[DFT-PBEsol] Ga2CaSiN4 in I-42m: hole mass (harmonic mean over directions) = 1.006 m_e, shear modulus (Hill average) = 69.47 GPa, Young's modulus (Hill average) = 180.9 GPa, elastic constant C11 = 312.1 GPa, elastic constant C12 = 113.2 GPa
[DFT-PBEsol] Hg7MgSSe7 in P3m1: shear modulus (Hill average) = 13.95 GPa, Young's modulus (Hill average) = 38.38 GPa, elastic constant C11 = 71.42 GPa, elastic constant C12 = 45.44 GPa, elastic constant C13 = 36.67 GPa, elastic constant C33 = 81.31 GPa